Simulation summary

Compound & Symmetry & System & Method & Remark & Surface energy [J/m^2] & experiment \\
\hline
GaN (10-10) & - & 8.3 Å thick layer & WC & - & 1.8 & - \\
LaB6 (111) & #221 & 4.8 Å thick layer & r2SCAN & doubtful: it includes the strain energy of another functional's geometry & 1.7 & - \\
orthorhombic PtSi & Pnma & (010) surface, 7.3 Å film & PBE & - & 1.4 & - \\
C40 TaSi2 & P6222 & (0001) surface, 8.7 Å film & PBE & doubtful: it includes the strain energy of another functional's geometry & 2.4 & - \\
4H-Ag (0001) & - & 16.3 Å thick layer & LDA & - & 1.2 & Ag (Fm-3m): mean surface energy = 1.14 J/m² \\
RhAl3 & Pm-3m & (111) surface, 17.7 Å film & WC & doubtful: it includes the strain energy of another functional's geometry & 0.7 & - \\
SiO2 & I41/amd & (100) surface, 7.0 Å film & PBEsol & - & 1.3 & SiO2 (amorphous): mean surface energy = 0.259 J/m² (296 K, heat of solution) \\
Ge2SbAuTe5 (11-20) & #156 & 8.5 Å thick layer & LDA & doubtful: it includes the strain energy of another functional's geometry & 0.5 & - \\
WC-type TaC (11-20) & - & 10.6 Å thick layer & PET-OMat-S (machine-learned potential) & - & 2.3 & TaC (phase not stated): mean surface energy = 1.29 J/m² (1373 K) \\
SnGeSSe (11-20) & #160 & 8.0 Å thick layer & r2SCAN+rVV10 & doubtful: it includes the strain energy of another functional's geometry & 0.4 & - \\
A-type Y2O3 & P-3m1 & (11-20) surface, 11.0 Å film & LDA & doubtful: it includes the strain energy of another functional's geometry & 1.8 & Y2O3 (cubic, Ia-3): mean surface energy = 1.66 J/m² (surface enthalpy) \\
B11 TiCu (100) & - & 7.8 Å thick layer & PET-MAD-S 1.6 (machine-learned potential) & - & 2.3 & - \\
AlSb (110) & - & 15.2 Å thick layer & PBE & doubtful: it includes the strain energy of another functional's geometry & 0.6 & - \\
NiCu2 (010) & #71 & 8.8 Å thick layer & r2SCAN & doubtful: it includes the strain energy of another functional's geometry & 2.0 & - \\
NbRu2Al & Fm-3m & (110) surface, 6.6 Å film & PBEsol & doubtful: it includes the strain energy of another functional's geometry & 2.8 & - \\
SnSb (100) & #123 & 15.5 Å thick layer & PET-MAD-S 1.6 (machine-learned potential) & - & 0.4 & - \\
MgHgO2 (11-20) & #156 & 6.7 Å thick layer & PBEsol & - & 0.4 & - \\
sanmartinite (ZnWO4) & - & (001) surface, 7.5 Å thick layer & PBE & - & 0.9 & - \\
HfVSi4 & Amm2 & (010) surface, 7.1 Å film & LDA & doubtful: it includes the strain energy of another functional's geometry & 2.0 & - \\
MoGeSi (110) & #107 & 9.3 Å thick layer & PBEsol & doubtful: it includes the strain energy of another functional's geometry & 2.2 & - \\
Au (001) & #139 & 10.1 Å thick layer & PBEsol & - & 1.4 & Au (fcc, Fm-3m): mean surface energy = 1.4 J/m² (solid surface tension) \\
HfZr5Au2Ag & Fmm2 & (100) surface, 6.9 Å film & PBEsol & - & 1.8 & - \\
Pd2Au (001) & #63 & 9.9 Å thick layer & revPBE & doubtful: it includes the strain energy of another functional's geometry & 1.2 & - \\
orthorhombic ZnSb (001) & #61 & 12.3 Å thick layer & LDA & - & 0.5 & - \\
VMoNi4 (110) & #12 & 4.9 Å thick layer & PET-OMat-S (machine-learned potential) & - & 2.8 & - \\
tetragonal LaNbO4 (001) & - & 8.6 Å thick layer & SevenNet-0 (machine-learned potential) & - & 0.6 & - \\
AlN (11-20) & - & 7.8 Å thick layer & PBEsol & - & 2.4 & - \\
anatase HfO2 (100) & - & 6.0 Å thick layer & PBE & - & 1.0 & - \\
LiAlPI (11-20) & #160 & 6.3 Å thick layer & LDA & doubtful: the cells may differ in a second way, such as a distortion that only some of them made, so their differences needn't come from the stated change & -0.1 & - \\
TiCuAl3 (11-20) & #156 & 4.2 Å thick layer & PET-OMat-S (machine-learned potential) & - & 1.2 & - \\
Ni2GeSi (100) & #31 & 6.7 Å thick layer & PBEsol & - & 1.9 & - \\
α-Li3Sb (0001) & - & 4.2 Å thick layer & PW91 & doubtful: it includes the strain energy of another functional's geometry & 0.4 & - \\